Relaxed structures from a DFT study of the reaction CoCp2 → Co(C5H5)* + C5H5* (dissociative adsorption) on bare Ru(0001)

They can include metastable forms and reference structures, such as a clean host or a free molecule. Learned potentials proposed many of the starting structures, and made any amorphous part.

A slab (C10CoH10Ru64, net moment 1.6 μB), relaxed in r2SCAN+rVV10 with the first 32 atoms held:
85
Lattice="10.788 0 0 -5.394 9.3427 0 0 0 25" pbc="T T F"
Ru 0 1.557 6
Ru 2.697 1.557 6
Ru 5.394 1.557 6
Ru 8.091 1.557 6
Ru -1.348 3.893 6
Ru 1.349 3.893 6
Ru 4.046 3.893 6
Ru 6.743 3.893 6
Ru -2.697 6.229 6
Ru 0 6.229 6
Ru 2.697 6.229 6
Ru 5.394 6.229 6
Ru -4.045 8.564 6
Ru -1.348 8.564 6
Ru 1.349 8.564 6
Ru 4.046 8.564 6
Ru 1.349 0.779 8.126
Ru 4.045 0.779 8.126
Ru 6.743 0.779 8.126
Ru 9.44 0.779 8.126
Ru 0 3.114 8.126
Ru 2.697 3.114 8.126
Ru 5.394 3.114 8.126
Ru 8.091 3.114 8.126
Ru -1.348 5.45 8.126
Ru 1.349 5.45 8.126
Ru 4.046 5.45 8.126
Ru 6.743 5.45 8.126
Ru -2.697 7.786 8.126
Ru 0 7.786 8.126
Ru 2.697 7.786 8.126
Ru 5.394 7.786 8.126
Ru -0.003 1.555 10.247
Ru 2.697 1.555 10.248
Ru 5.391 1.558 10.245
Ru 8.09 1.558 10.245
Ru 1.347 3.896 10.241
Ru 1.347 8.564 10.247
Ru -1.347 3.892 10.254
Ru 4.039 3.891 10.255
Ru 6.74 3.891 10.257
Ru -2.699 6.231 10.26
Ru 0.002 6.232 10.252
Ru 2.69 6.231 10.252
Ru 5.392 6.232 10.259
Ru -4.048 8.562 10.26
Ru -1.348 8.567 10.258
Ru 4.04 8.567 10.258
Ru 1.346 0.732 12.295
Ru 4.065 0.759 12.298
Ru 6.739 0.785 12.309
Ru 9.415 0.76 12.297
Ru -0.022 3.115 12.324
Ru 2.711 3.115 12.332
Ru 5.414 3.114 12.295
Ru 8.063 3.114 12.295
Ru 6.738 5.444 12.304
Ru -1.386 5.48 12.288
Ru 4.076 5.479 12.286
Ru -2.695 7.794 12.306
Ru -0.008 7.815 12.299
Ru 2.698 7.812 12.299
Ru 5.385 7.794 12.306
Ru 1.345 5.47 12.374
C 1.377 2.649 14.541
C 0.166 3.463 14.541
C 2.543 3.523 14.565
C 0.596 4.866 14.612
C 2.046 4.903 14.621
H 1.402 1.579 14.718
H -0.804 3.111 14.864
H 3.534 3.219 14.869
H -0.053 5.694 14.857
H 2.649 5.762 14.875
Co 1.342 3.832 16.289
H 2.629 1.889 17.91
H -0.059 1.97 17.926
C 0.599 2.825 17.972
C 2.025 2.781 17.961
C 2.508 4.119 18.009
C 0.199 4.187 18.02
H 3.544 4.423 18.001
H -0.816 4.554 18.023
C 1.379 4.987 18.031
H 1.411 6.066 18.039

A slab (C10CoH10Ru64, net moment 1.6 μB), relaxed in r2SCAN+rVV10 with the first 32 atoms held:
85
Lattice="10.788 0 0 -5.394 9.3427 0 0 0 25" pbc="T T F"
Ru 0 1.557 6
Ru 2.697 1.557 6
Ru 5.394 1.557 6
Ru 8.091 1.557 6
Ru -1.348 3.893 6
Ru 1.349 3.893 6
Ru 4.046 3.893 6
Ru 6.743 3.893 6
Ru -2.697 6.229 6
Ru 0 6.229 6
Ru 2.697 6.229 6
Ru 5.394 6.229 6
Ru -4.045 8.564 6
Ru -1.348 8.564 6
Ru 1.349 8.564 6
Ru 4.046 8.564 6
Ru 1.349 0.779 8.126
Ru 4.045 0.779 8.126
Ru 6.743 0.779 8.126
Ru 9.44 0.779 8.126
Ru 0 3.114 8.126
Ru 2.697 3.114 8.126
Ru 5.394 3.114 8.126
Ru 8.091 3.114 8.126
Ru -1.348 5.45 8.126
Ru 1.349 5.45 8.126
Ru 4.046 5.45 8.126
Ru 6.743 5.45 8.126
Ru -2.697 7.786 8.126
Ru 0 7.786 8.126
Ru 2.697 7.786 8.126
Ru 5.394 7.786 8.126
Ru 8.09 1.557 10.245
Ru -1.349 3.894 10.247
Ru 6.74 3.895 10.245
Ru 2.694 6.228 10.241
Ru 5.396 6.23 10.248
Ru 4.046 8.568 10.248
Ru -0.005 1.561 10.258
Ru 2.693 1.557 10.259
Ru 5.394 1.559 10.257
Ru 1.342 3.897 10.252
Ru 4.044 3.899 10.254
Ru -2.699 6.226 10.257
Ru -0.001 6.225 10.254
Ru -4.045 8.568 10.26
Ru -1.352 8.565 10.26
Ru 1.35 8.563 10.254
Ru 1.337 0.782 12.306
Ru 4.049 0.785 12.304
Ru 6.729 0.803 12.295
Ru 9.443 0.809 12.298
Ru -0.023 3.1 12.299
Ru 2.687 3.073 12.286
Ru 5.405 3.096 12.295
Ru 8.084 3.114 12.309
Ru -1.378 5.443 12.299
Ru 4.051 5.437 12.331
Ru 6.769 5.444 12.298
Ru -2.703 7.779 12.306
Ru -0.045 7.803 12.287
Ru 2.685 7.804 12.328
Ru 5.432 7.811 12.295
Ru 1.329 5.444 12.371
C 3.783 6.843 14.546
C 2.197 5.111 14.629
C 3.635 5.393 14.553
C 1.481 6.372 14.621
C 2.462 7.462 14.552
H 4.714 7.372 14.717
H 1.77 4.148 14.868
H 4.406 4.702 14.865
H 0.435 6.501 14.861
H 2.265 8.478 14.863
Co 2.748 6.263 16.291
H 4.775 7.422 17.914
H 1.847 4.202 18.04
H 4.48 4.745 17.974
C 2.293 5.185 18.029
C 3.683 5.471 17.999
C 1.584 6.428 18.027
H 0.511 6.544 18.036
C 3.838 6.888 17.959
C 2.539 7.476 17.992
H 2.321 8.533 17.962

A slab (C10CoH10Ru64, net moment 1.4 μB), relaxed in r2SCAN+rVV10 with the first 32 atoms held:
85
Lattice="10.788 0 0 -5.394 9.3427 0 0 0 25" pbc="T T F"
Ru 0 1.557 6
Ru 2.697 1.557 6
Ru 5.394 1.557 6
Ru 8.091 1.557 6
Ru -1.348 3.893 6
Ru 1.348 3.893 6
Ru 4.045 3.893 6
Ru 6.743 3.893 6
Ru -2.697 6.228 6
Ru 0 6.228 6
Ru 2.697 6.228 6
Ru 5.394 6.228 6
Ru -4.045 8.564 6
Ru -1.348 8.564 6
Ru 1.348 8.564 6
Ru 4.045 8.564 6
Ru 1.348 0.779 8.126
Ru 4.045 0.779 8.126
Ru 6.743 0.779 8.126
Ru 9.44 0.779 8.126
Ru 0 3.114 8.126
Ru 2.697 3.114 8.126
Ru 5.394 3.114 8.126
Ru 8.091 3.114 8.126
Ru -1.348 5.45 8.126
Ru 1.348 5.45 8.126
Ru 4.045 5.45 8.126
Ru 6.743 5.45 8.126
Ru -2.697 7.786 8.126
Ru 0 7.786 8.126
Ru 2.697 7.786 8.126
Ru 5.394 7.786 8.126
Ru -0.004 1.555 10.25
Ru 2.698 1.556 10.249
Ru 5.39 1.558 10.245
Ru 8.091 1.558 10.245
Ru 1.348 3.9 10.245
Ru 0.002 6.232 10.249
Ru 2.69 6.232 10.247
Ru 1.347 8.562 10.246
Ru -1.348 3.892 10.256
Ru 4.04 3.891 10.254
Ru 6.74 3.89 10.257
Ru -2.699 6.229 10.261
Ru 5.392 6.23 10.26
Ru -4.048 8.562 10.26
Ru -1.348 8.566 10.257
Ru 4.04 8.567 10.257
Ru 1.345 0.731 12.294
Ru 4.066 0.758 12.297
Ru 6.739 0.784 12.308
Ru 9.414 0.759 12.298
Ru -0.018 3.11 12.325
Ru 2.706 3.112 12.333
Ru 5.414 3.112 12.295
Ru 8.064 3.112 12.296
Ru 6.738 5.443 12.304
Ru -1.383 5.478 12.287
Ru 4.072 5.477 12.285
Ru -2.695 7.792 12.306
Ru -0.009 7.815 12.297
Ru 2.698 7.812 12.297
Ru 5.386 7.792 12.306
Ru 1.343 5.466 12.393
C 1.378 2.694 14.485
C 0.182 3.531 14.58
C 2.546 3.57 14.574
C 0.613 4.937 14.565
C 2.065 4.96 14.577
H 1.395 1.628 14.685
H -0.807 3.184 14.844
H 3.542 3.258 14.854
H -0.02 5.757 14.872
H 2.668 5.801 14.885
Co 1.35 3.813 16.262
H 0.095 1.808 17.832
H 2.781 1.94 17.851
C 0.688 2.707 17.904
C 2.102 2.776 17.916
C 0.18 4.046 17.963
C 2.474 4.157 17.975
H -0.862 4.327 17.952
H 3.483 4.54 17.976
C 1.284 4.935 18.036
H 1.232 6.013 18.072

A slab (C10CoH10Ru64, net moment 1.2 μB), relaxed in r2SCAN+rVV10 with the first 32 atoms held:
85
Lattice="10.788 0 0 -5.394 9.3427 0 0 0 25" pbc="T T F"
Ru 0 1.557 6
Ru 2.697 1.557 6
Ru 5.394 1.557 6
Ru 8.091 1.557 6
Ru -1.348 3.893 6
Ru 1.349 3.893 6
Ru 4.046 3.893 6
Ru 6.743 3.893 6
Ru -2.697 6.229 6
Ru 0 6.229 6
Ru 2.697 6.229 6
Ru 5.394 6.229 6
Ru -4.045 8.564 6
Ru -1.348 8.564 6
Ru 1.349 8.564 6
Ru 4.046 8.564 6
Ru 1.349 0.779 8.126
Ru 4.045 0.779 8.126
Ru 6.743 0.779 8.126
Ru 9.44 0.779 8.126
Ru 0 3.114 8.126
Ru 2.697 3.114 8.126
Ru 5.394 3.114 8.126
Ru 8.091 3.114 8.126
Ru -1.348 5.45 8.126
Ru 1.349 5.45 8.126
Ru 4.046 5.45 8.126
Ru 6.743 5.45 8.126
Ru -2.697 7.786 8.126
Ru 0 7.786 8.126
Ru 2.697 7.786 8.126
Ru 5.394 7.786 8.126
Ru 0 1.557 10.249
Ru 2.693 1.557 10.247
Ru 4.045 3.895 10.249
Ru -4.049 8.572 10.233
Ru -1.346 8.565 10.248
Ru 4.036 8.566 10.247
Ru 5.385 1.559 10.257
Ru 8.095 1.558 10.257
Ru -1.351 3.896 10.25
Ru 1.346 3.893 10.256
Ru 6.74 3.888 10.253
Ru -2.701 6.231 10.252
Ru -0.006 6.225 10.255
Ru 2.699 6.226 10.255
Ru 5.395 6.231 10.253
Ru 1.347 8.554 10.26
Ru 1.346 0.801 12.302
Ru 4.052 0.805 12.297
Ru 6.739 0.775 12.298
Ru 9.426 0.807 12.297
Ru -0.088 3.06 12.336
Ru 2.778 3.059 12.335
Ru 5.371 3.081 12.295
Ru 8.108 3.081 12.294
Ru -1.342 5.439 12.298
Ru 4.033 5.44 12.297
Ru 1.344 5.545 12.332
Ru -2.688 7.786 12.334
Ru 0.027 7.779 12.298
Ru 2.665 7.778 12.298
Ru 5.379 7.787 12.335
Ru 6.738 5.413 12.391
Co 1.35 3.897 14.09
C -2.861 7.298 14.442
C 5.559 7.292 14.444
C -4.047 8.126 14.406
C -3.327 5.901 14.482
C 6.031 5.898 14.485
H -4.047 9.169 14.706
H -2.725 5.093 14.88
H 5.434 5.086 14.885
H -1.954 7.622 14.938
H 4.649 7.614 14.936
H 2.844 5.715 15.709
H 0.177 5.945 15.708
H 3.462 3.087 15.846
H -0.876 3.454 15.844
C 2.471 3.511 15.842
C 0.172 3.709 15.84
C 2.144 4.896 15.773
C 0.727 5.019 15.772
H 1.153 1.709 15.931
C 1.25 2.783 15.886

A slab (C10CoH10Ru64, net moment 1.6 μB), relaxed in r2SCAN+rVV10 with the first 32 atoms held:
85
Lattice="10.788 0 0 -5.394 9.3427 0 0 0 25" pbc="T T F"
Ru 0 1.557 6
Ru 2.697 1.557 6
Ru 5.394 1.557 6
Ru 8.091 1.557 6
Ru -1.348 3.893 6
Ru 1.349 3.893 6
Ru 4.046 3.893 6
Ru 6.743 3.893 6
Ru -2.697 6.229 6
Ru 0 6.229 6
Ru 2.697 6.229 6
Ru 5.394 6.229 6
Ru -4.045 8.564 6
Ru -1.348 8.564 6
Ru 1.349 8.564 6
Ru 4.046 8.564 6
Ru 1.349 0.779 8.126
Ru 4.045 0.779 8.126
Ru 6.743 0.779 8.126
Ru 9.44 0.779 8.126
Ru 0 3.114 8.126
Ru 2.697 3.114 8.126
Ru 5.394 3.114 8.126
Ru 8.091 3.114 8.126
Ru -1.348 5.45 8.126
Ru 1.349 5.45 8.126
Ru 4.046 5.45 8.126
Ru 6.743 5.45 8.126
Ru -2.697 7.786 8.126
Ru 0 7.786 8.126
Ru 2.697 7.786 8.126
Ru 5.394 7.786 8.126
Ru 5.392 1.557 10.247
Ru -1.352 3.89 10.248
Ru 1.349 3.891 10.247
Ru 4.042 3.894 10.245
Ru 6.742 3.894 10.245
Ru -0.001 6.232 10.241
Ru -0.003 1.555 10.26
Ru 2.698 1.56 10.257
Ru 8.086 1.56 10.258
Ru -2.696 6.228 10.254
Ru 2.691 6.226 10.254
Ru 5.392 6.227 10.257
Ru -4.048 8.566 10.26
Ru -1.346 8.567 10.252
Ru 1.341 8.567 10.252
Ru 4.044 8.567 10.26
Ru 1.351 0.787 12.306
Ru 4.037 0.808 12.299
Ru 6.744 0.805 12.299
Ru 9.431 0.787 12.306
Ru -0.003 3.068 12.295
Ru 2.716 3.095 12.298
Ru 5.391 3.12 12.309
Ru 8.066 3.095 12.298
Ru 4.066 5.449 12.295
Ru 6.715 5.45 12.295
Ru -1.37 5.45 12.326
Ru 1.362 5.453 12.332
Ru -2.734 7.816 12.287
Ru 2.727 7.815 12.286
Ru 5.39 7.779 12.304
Ru -0.004 7.805 12.375
C 0.018 4.986 14.533
C -1.187 5.811 14.55
C 1.191 5.853 14.549
C -0.748 7.21 14.612
C 0.702 7.236 14.621
H 0.036 3.917 14.714
H -2.162 5.463 14.862
H 2.175 5.541 14.871
H -1.391 8.043 14.86
H 1.312 8.09 14.876
Co -0.015 6.167 16.286
H -1.328 4.234 17.904
H 1.362 4.287 17.921
C -0.714 5.12 17.957
C 0.712 5.148 17.966
C -1.184 6.463 18.006
C 1.126 6.507 18.014
H -2.216 6.777 17.998
H 2.144 6.864 18.016
C -0.047 7.319 18.028
H -0.068 8.398 18.037

A slab (C10CoH10Ru64, net moment 1.6 μB), relaxed in r2SCAN+rVV10 with the first 32 atoms held:
85
Lattice="10.788 0 0 -5.394 9.3427 0 0 0 25" pbc="T T F"
Ru 0 1.557 6
Ru 2.697 1.557 6
Ru 5.394 1.557 6
Ru 8.091 1.557 6
Ru -1.348 3.893 6
Ru 1.349 3.893 6
Ru 4.046 3.893 6
Ru 6.743 3.893 6
Ru -2.697 6.229 6
Ru 0 6.229 6
Ru 2.697 6.229 6
Ru 5.394 6.229 6
Ru -4.045 8.564 6
Ru -1.348 8.564 6
Ru 1.349 8.564 6
Ru 4.046 8.564 6
Ru 1.349 0.779 8.126
Ru 4.045 0.779 8.126
Ru 6.743 0.779 8.126
Ru 9.44 0.779 8.126
Ru 0 3.114 8.126
Ru 2.697 3.114 8.126
Ru 5.394 3.114 8.126
Ru 8.091 3.114 8.126
Ru -1.348 5.45 8.126
Ru 1.349 5.45 8.126
Ru 4.046 5.45 8.126
Ru 6.743 5.45 8.126
Ru -2.697 7.786 8.126
Ru 0 7.786 8.126
Ru 2.697 7.786 8.126
Ru 5.394 7.786 8.126
Ru 5.393 1.557 10.246
Ru -1.354 3.893 10.249
Ru 4.043 3.894 10.245
Ru 6.742 3.894 10.246
Ru -0.004 6.231 10.241
Ru 1.346 8.569 10.248
Ru -0.004 1.556 10.259
Ru 2.698 1.559 10.257
Ru 8.086 1.56 10.258
Ru 1.347 3.893 10.25
Ru -2.695 6.225 10.256
Ru 2.695 6.229 10.251
Ru 5.392 6.227 10.257
Ru -4.047 8.565 10.26
Ru -1.344 8.564 10.256
Ru 4.045 8.568 10.259
Ru 1.351 0.787 12.304
Ru 4.035 0.804 12.297
Ru 6.744 0.809 12.299
Ru 9.43 0.784 12.307
Ru -0.012 3.07 12.291
Ru 2.71 3.093 12.296
Ru 5.386 3.119 12.31
Ru 8.065 3.098 12.299
Ru 1.359 5.444 12.313
Ru 4.07 5.449 12.296
Ru 6.716 5.446 12.297
Ru -2.738 7.809 12.286
Ru 2.729 7.818 12.291
Ru 5.387 7.779 12.304
Ru -1.37 5.448 12.357
Ru -0.01 7.804 12.36
C 1.101 5.604 14.531
C -0.237 5.019 14.59
C -1.222 6.088 14.609
C 0.927 7.055 14.596
C -0.493 7.364 14.601
H -0.447 3.973 14.775
H 1.722 7.765 14.782
H 1.999 5.09 14.851
H -2.26 5.975 14.886
H -0.921 8.314 14.887
Co 0.033 6.21 16.295
H -0.432 3.954 17.963
C -0.2 5.008 17.988
H 2.033 5.035 17.953
C 1.101 5.578 17.991
H -2.226 5.965 18.017
C -1.152 6.075 18.022
C 0.958 6.994 17.995
C -0.438 7.299 18.03
H 1.762 7.714 17.978
H -0.87 8.288 18.032

A slab (C10CoH10Ru64, net moment 1.5 μB), relaxed in r2SCAN+rVV10 with the first 32 atoms held:
85
Lattice="10.788 0 0 -5.394 9.3427 0 0 0 25" pbc="T T F"
Ru 0 1.557 6
Ru 2.697 1.557 6
Ru 5.394 1.557 6
Ru 8.091 1.557 6
Ru -1.348 3.893 6
Ru 1.348 3.893 6
Ru 4.045 3.893 6
Ru 6.743 3.893 6
Ru -2.697 6.228 6
Ru 0 6.228 6
Ru 2.697 6.228 6
Ru 5.394 6.228 6
Ru -4.045 8.564 6
Ru -1.348 8.564 6
Ru 1.348 8.564 6
Ru 4.045 8.564 6
Ru 1.348 0.779 8.126
Ru 4.045 0.779 8.126
Ru 6.743 0.779 8.126
Ru 9.44 0.779 8.126
Ru 0 3.114 8.126
Ru 2.697 3.114 8.126
Ru 5.394 3.114 8.126
Ru 8.091 3.114 8.126
Ru -1.348 5.45 8.126
Ru 1.348 5.45 8.126
Ru 4.045 5.45 8.126
Ru 6.743 5.45 8.126
Ru -2.697 7.786 8.126
Ru 0 7.786 8.126
Ru 2.697 7.786 8.126
Ru 5.394 7.786 8.126
Ru 2.695 1.556 10.246
Ru -1.348 3.891 10.249
Ru 1.345 3.894 10.245
Ru 4.045 3.894 10.245
Ru 6.738 3.891 10.248
Ru -2.698 6.234 10.243
Ru -4.043 8.567 10.25
Ru -1.355 8.568 10.249
Ru 0.001 1.559 10.257
Ru 5.389 1.56 10.258
Ru 8.088 1.555 10.26
Ru -0.005 6.227 10.255
Ru 2.695 6.226 10.257
Ru 5.395 6.228 10.255
Ru 1.347 8.567 10.26
Ru 4.043 8.566 10.261
Ru 1.34 0.807 12.298
Ru 4.047 0.806 12.298
Ru 6.734 0.786 12.306
Ru 9.441 0.786 12.306
Ru 0.02 3.094 12.298
Ru 2.693 3.12 12.308
Ru 5.369 3.095 12.298
Ru 8.088 3.068 12.294
Ru -1.337 5.448 12.33
Ru 1.368 5.448 12.295
Ru 4.019 5.449 12.296
Ru 6.723 5.448 12.328
Ru 0.028 7.814 12.286
Ru 2.693 7.779 12.304
Ru 5.359 7.814 12.287
Ru -2.701 7.803 12.386
C -2.692 5.011 14.501
C -1.511 5.869 14.568
C 6.907 5.859 14.563
C -3.426 7.256 14.587
C -1.976 7.263 14.588
H 8.1 3.944 14.694
H -0.522 5.544 14.855
H 5.922 5.525 14.857
H -4.052 8.089 14.874
H -1.358 8.1 14.877
Co -2.698 6.153 16.271
H 6.819 4.172 17.868
H -1.281 4.279 17.869
C -1.951 5.124 17.93
C 7.419 5.067 17.93
C 6.925 6.406 17.983
C -1.563 6.498 17.989
H 5.886 6.699 17.979
H -0.55 6.871 17.988
C -2.746 7.286 18.036
H -2.789 8.364 18.063

A slab (C10CoH10Ru64, net moment 1.2 μB), relaxed in r2SCAN+rVV10 with the first 32 atoms held:
85
Lattice="10.788 0 0 -5.394 9.3427 0 0 0 25" pbc="T T F"
Ru 0 1.557 6
Ru 2.697 1.557 6
Ru 5.394 1.557 6
Ru 8.091 1.557 6
Ru -1.348 3.893 6
Ru 1.349 3.893 6
Ru 4.046 3.893 6
Ru 6.743 3.893 6
Ru -2.697 6.229 6
Ru 0 6.229 6
Ru 2.697 6.229 6
Ru 5.394 6.229 6
Ru -4.045 8.564 6
Ru -1.348 8.564 6
Ru 1.349 8.564 6
Ru 4.046 8.564 6
Ru 1.349 0.779 8.126
Ru 4.045 0.779 8.126
Ru 6.743 0.779 8.126
Ru 9.44 0.779 8.126
Ru 0 3.114 8.126
Ru 2.697 3.114 8.126
Ru 5.394 3.114 8.126
Ru 8.091 3.114 8.126
Ru -1.348 5.45 8.126
Ru 1.349 5.45 8.126
Ru 4.046 5.45 8.126
Ru 6.743 5.45 8.126
Ru -2.697 7.786 8.126
Ru 0 7.786 8.126
Ru 2.697 7.786 8.126
Ru 5.394 7.786 8.126
Ru -1.35 3.897 10.248
Ru 6.738 3.89 10.249
Ru -2.693 6.226 10.233
Ru -0.005 6.227 10.248
Ru -1.348 8.57 10.247
Ru -0.002 1.557 10.251
Ru 2.69 1.557 10.252
Ru 5.382 1.564 10.26
Ru 8.092 1.563 10.257
Ru 1.345 3.895 10.256
Ru 4.042 3.899 10.253
Ru 2.697 6.229 10.252
Ru 5.394 6.231 10.254
Ru -4.048 8.563 10.251
Ru 1.344 8.559 10.257
Ru 4.036 8.57 10.252
Ru 1.341 0.794 12.297
Ru 4.048 0.81 12.297
Ru 6.734 0.783 12.298
Ru 9.416 0.815 12.295
Ru -0.093 3.073 12.335
Ru 2.777 3.068 12.331
Ru 5.369 3.094 12.297
Ru 8.106 3.092 12.296
Ru -1.332 5.441 12.303
Ru 4.028 5.449 12.297
Ru 6.731 5.44 12.338
Ru 1.337 5.552 12.336
Ru -2.696 7.797 12.33
Ru 0.024 7.782 12.297
Ru 2.654 7.787 12.295
Ru 5.357 7.805 12.39
Co 1.36 3.889 14.091
C 6.364 5.822 14.448
C -3.101 6.399 14.408
C -3.191 7.845 14.44
C 5.415 6.949 14.482
C -4.627 8.17 14.479
H -2.211 5.854 14.708
H 6.162 4.876 14.935
H 4.413 6.86 14.884
H -2.446 8.45 14.944
H -5.009 9.104 14.872
H 1.955 1.62 15.722
H 3.681 3.667 15.746
H -0.55 2.627 15.817
C 1.688 2.664 15.781
C 0.367 3.195 15.827
C 2.606 3.751 15.791
C 1.852 4.959 15.847
C 0.474 4.613 15.873
H -0.345 5.314 15.905
H 2.247 5.963 15.856

A slab (C10CoH10Ru64, net moment 1.5 μB), relaxed in r2SCAN+rVV10 with the first 32 atoms held:
85
Lattice="10.788 0 0 -5.394 9.3427 0 0 0 25" pbc="T T F"
Ru 0 1.557 6
Ru 2.697 1.557 6
Ru 5.394 1.557 6
Ru 8.091 1.557 6
Ru -1.348 3.893 6
Ru 1.349 3.893 6
Ru 4.046 3.893 6
Ru 6.743 3.893 6
Ru -2.697 6.229 6
Ru 0 6.229 6
Ru 2.697 6.229 6
Ru 5.394 6.229 6
Ru -4.045 8.564 6
Ru -1.348 8.564 6
Ru 1.349 8.564 6
Ru 4.046 8.564 6
Ru 1.349 0.779 8.126
Ru 4.045 0.779 8.126
Ru 6.743 0.779 8.126
Ru 9.44 0.779 8.126
Ru 0 3.114 8.126
Ru 2.697 3.114 8.126
Ru 5.394 3.114 8.126
Ru 8.091 3.114 8.126
Ru -1.348 5.45 8.126
Ru 1.349 5.45 8.126
Ru 4.046 5.45 8.126
Ru 6.743 5.45 8.126
Ru -2.697 7.786 8.126
Ru 0 7.786 8.126
Ru 2.697 7.786 8.126
Ru 5.394 7.786 8.126
Ru 5.392 1.56 10.247
Ru 8.09 1.553 10.249
Ru -1.348 3.893 10.246
Ru 4.045 3.889 10.246
Ru 6.732 3.891 10.224
Ru -2.697 6.233 10.238
Ru 5.388 6.236 10.241
Ru 0.001 1.564 10.255
Ru 2.696 1.551 10.256
Ru 1.346 3.892 10.251
Ru 0.003 6.231 10.253
Ru 2.696 6.224 10.269
Ru -4.04 8.566 10.267
Ru -1.353 8.566 10.262
Ru 1.341 8.568 10.254
Ru 4.054 8.57 10.257
Ru 6.737 0.744 12.296
Ru 1.344 0.782 12.308
Ru 4.055 0.787 12.305
Ru 9.441 0.753 12.297
Ru 0.031 3.124 12.296
Ru 2.703 3.096 12.301
Ru 5.354 3.115 12.3
Ru 8.094 3.101 12.343
Ru 1.315 5.417 12.325
Ru 4.096 5.407 12.322
Ru 6.731 5.457 12.32
Ru -2.696 7.817 12.301
Ru 0.007 7.813 12.297
Ru 5.395 7.809 12.299
Ru 2.698 7.894 12.331
Ru -1.318 5.455 12.395
Co 2.724 6.28 14.101
C 7.179 3.926 14.424
C 7.183 5.381 14.431
C 8.529 3.438 14.467
C -1.376 4.617 14.491
C -2.195 5.788 14.477
H 6.32 3.332 14.722
H 8.803 2.492 14.915
H -0.371 4.584 14.892
H 6.412 5.947 14.941
H -1.882 6.756 14.853
H 4.735 7.486 15.732
H 4.466 4.796 15.83
C 3.666 5.519 15.832
C 3.808 6.936 15.792
C 2.508 7.512 15.803
H 2.28 8.566 15.758
H 1.846 4.23 15.89
C 2.274 5.22 15.872
C 1.56 6.451 15.855
H 0.487 6.565 15.866

A slab (C10CoH10Ru64, net moment 1.3 μB), relaxed in r2SCAN+rVV10 with the first 32 atoms held:
85
Lattice="10.788 0 0 -5.394 9.3427 0 0 0 25" pbc="T T F"
Ru 0 1.557 6
Ru 2.697 1.557 6
Ru 5.394 1.557 6
Ru 8.091 1.557 6
Ru -1.348 3.893 6
Ru 1.348 3.893 6
Ru 4.045 3.893 6
Ru 6.743 3.893 6
Ru -2.697 6.228 6
Ru 0 6.228 6
Ru 2.697 6.228 6
Ru 5.394 6.228 6
Ru -4.045 8.564 6
Ru -1.348 8.564 6
Ru 1.348 8.564 6
Ru 4.045 8.564 6
Ru 1.348 0.779 8.126
Ru 4.045 0.779 8.126
Ru 6.743 0.779 8.126
Ru 9.44 0.779 8.126
Ru 0 3.114 8.126
Ru 2.697 3.114 8.126
Ru 5.394 3.114 8.126
Ru 8.091 3.114 8.126
Ru -1.348 5.45 8.126
Ru 1.348 5.45 8.126
Ru 4.045 5.45 8.126
Ru 6.743 5.45 8.126
Ru -2.697 7.786 8.126
Ru 0 7.786 8.126
Ru 2.697 7.786 8.126
Ru 5.394 7.786 8.126
Ru 2.697 1.559 10.25
Ru 5.393 1.559 10.241
Ru 1.344 3.892 10.236
Ru 4.052 3.897 10.241
Ru -0.001 6.23 10.248
Ru 2.702 6.236 10.241
Ru 1.348 8.566 10.239
Ru -0.008 1.562 10.255
Ru 8.099 1.563 10.256
Ru -1.352 3.888 10.255
Ru 6.739 3.89 10.257
Ru -2.699 6.227 10.257
Ru 5.399 6.234 10.261
Ru -4.051 8.567 10.256
Ru -1.348 8.568 10.274
Ru 4.039 8.569 10.258
Ru 1.329 0.755 12.291
Ru 4.061 0.842 12.331
Ru 6.753 0.789 12.305
Ru 9.42 0.76 12.301
Ru 2.712 3.096 12.322
Ru 5.415 3.088 12.296
Ru 8.059 3.111 12.301
Ru -1.383 5.449 12.292
Ru 1.335 5.479 12.317
Ru 4.079 5.474 12.302
Ru 6.737 5.455 12.306
Ru -2.794 7.734 12.33
Ru 0.06 7.772 12.33
Ru 2.681 7.821 12.296
Ru 5.393 7.783 12.306
Ru -0.003 3.117 12.4
Co -1.401 8.527 14.108
C 2.321 3.095 14.45
C 2.462 4.528 14.384
C 1.158 5.144 14.442
C 0.882 2.812 14.514
C 0.178 4.052 14.508
H 3.38 5.05 14.651
H 0.468 1.888 14.896
H 3.072 2.462 14.901
H -0.829 4.171 14.887
H 1 6.111 14.898
H -3.433 7.341 15.749
H 2.214 0.667 15.808
H -0.974 6.272 15.833
C -1.2 7.326 15.841
C -2.505 7.889 15.802
C -2.366 9.303 15.828
C 4.415 0.274 15.87
H 4.852 1.26 15.884
H 0.82 8.293 15.897
C -0.255 8.389 15.877
